LaAlGe2 [P-3m1, no. 164] by HSEsol → calculated band gap 0.0 eV